First-principles data

Task: estimate the HISS result for CaZnIn4 intermetallic in Cmcm.
Answer: theoretical band gap 0.0 eV

Task: estimate the DFT-LDA result for RuRh4 intermetallic in C2/m.
Answer: theoretical band gap 0.0 eV

Q: What does HSEsol give for BiIr2SbSe2 in P21?
A: The theoretical band gap is 1.4 eV.

Q: What does HSE12s give for niobium vanadium germanide (Nb2VGe6) in C222?
A: The theoretical band gap is 0.0 eV.

Q: What does PBEsol+D4 give for the (001) surface of NpS in Fm-3m (5.4 Å film)?
A: The theoretical band gap is 0.0 eV.

Q: What does r2SCAN meta-GGA give for La2Cu4GeP3 in P-4m2?
A: The theoretical band gap is 0.0 eV.

Task: estimate the HSE06 hybrid DFT result for the (110) surface plane of nickel vanadium oxide (NiVO4) in C2/c (4.5 Å thin film).
Answer: theoretical band gap 1.8 eV

Task: estimate the HSE06+D3(BJ) result for Pt2HfSe4TeS in P1.
Answer: theoretical band gap 0.8 eV

Task: estimate the HSE06 hybrid DFT result for a slab cut parallel to the (10-10) plane of Nb6CN2 (≈9-Å-thick layer with the outermost Nb substituted by Ta, indices in the ordered crystal's lattice basis).
Answer: theoretical band gap 0.0 eV

Task: estimate the DFT (PBEsol) result for the (11-20) surface of MgSc2Pd4Sn in R-3m (11.4 Å film).
Answer: theoretical band gap 0.0 eV

Q: What does DFT-LDA give for a nanosheet of Hf2S3Se in P21/m (3-layer-thick film)?
A: The theoretical band gap is 0.7 eV.

Task: estimate the HSE03 result for the (010) surface plane of La5Ag4 intermetallic in C2/m (4.0 Å thin film).
Answer: theoretical band gap 0.0 eV

Task: estimate the r2SCAN meta-GGA result for the (100) surface plane of Pd8CuIn2 intermetallic in C2/m (13.3 Å thin film).
Answer: theoretical band gap 0.0 eV

Task: estimate the PBEsol+DMFT result for strontium lanthanum nickel oxide (SrLaNiO4) in Cmcm.
Answer: theoretical band gap 0.0 eV

Q: What does GW (G₀W₀@PBEsol) give for a nanosheet of indium gallium chloride (InGaCl6)?
A: The theoretical band gap is 7.0 eV.

Task: estimate the HSE06 hybrid DFT result for Al3GaN2As2 in Cmm2.
Answer: theoretical band gap 0.0 eV

Q: What does MS-B86bl give for the (110) surface of Hf4Mn in I4/m (10.9 Å film)?
A: The theoretical band gap is 0.0 eV.

Q: What does r2SCAN+D3(BJ) give for barium lanthanum rhodium oxide (Ba2LaRhO6) in Fm-3m?
A: The theoretical band gap is 0.0 eV.

Task: estimate the HISS result for the (010) surface of NaO2Cl in C2/c (12.9 Å film).
Answer: theoretical band gap 5.3 eV

Task: estimate the PBEsol+D3(BJ) result for the (100) InLaOSe2 surface in P4/nmm (8.2 Å thin film).
Answer: theoretical band gap 1.2 eV

As measured, MnSe (NaCl type, Fm-3m) has a band gap of 2.5 eV.
Task: estimate the DFT-LDA result for MnSe in P63/mmc (remark: not the ground state).
Answer: theoretical band gap 0.0 eV

Task: estimate the DFT-LDA result for the (11-20) surface plane of hafnium tantalum niobium nitride (HfTa2NbN4) in P3m1 (4.5 Å thin film).
Answer: theoretical band gap 0.0 eV

Task: estimate the HSE06 hybrid DFT result for the (001) surface plane of ruthenium palladium nickel germanide (RuPd2NiGe2) in P42/nmc (19.1 Å thin film).
Answer: theoretical band gap 0.0 eV

Q: What does DFT (PBEsol) give for the (001) surface plane of CrNi2 intermetallic in I4/mmm (10.7 Å thin film)?
A: The theoretical band gap is 0.0 eV.

Q: What does DFT (PBEsol) give for a slab cut parallel to the (100) plane of FePtNi intermetallic (ca. 8 Å thick, in the ordered crystal's own setting)?
A: The theoretical band gap is 0.0 eV.

Task: estimate the DFT (PBEsol) result for SnGeSe2Te2 in P1.
Answer: theoretical band gap 0.3 eV

Task: estimate the HISS result for the (101) surface of Fe5CoNi4 in P4/m (8.9 Å film).
Answer: theoretical band gap 0.0 eV

Q: What does DFT (PBEsol) give for the (110) surface plane of barium cobalt tantalum oxide (BaCoTaO5) in C2/c (10.6 Å thin film)?
A: The theoretical band gap is 0.0 eV.

Task: estimate the DD-RSH-CAM result for GeC2N4 in Pn-3m.
Answer: theoretical band gap 7.9 eV

Q: What does r2SCAN+rVV10 give for the (0001) surface plane of Sc4Ir2Rh intermetallic in R-3m (14.6 Å thin film)?
A: The theoretical band gap is 0.0 eV.

Q: What does r2SCAN meta-GGA give for the (110) surface plane of CoPtNi3 intermetallic in I4mm (7.3 Å thin film)?
A: The theoretical band gap is 0.0 eV.

Task: estimate the r2SCAN meta-GGA result for the (110) surface plane of Mg2ScPd intermetallic in F-43m (4.7 Å thin film).
Answer: theoretical band gap 0.0 eV